[r2SCAN+rVV10] C₁₃H₉BrOS [P2₁]: shortest C–H distance = 1.08 Å, shortest C–O distance = 1.24 Å, NN C–C separation = 1.35 Å, shortest C–S distance = 1.70 Å, shortest C–Br distance = 1.90 Å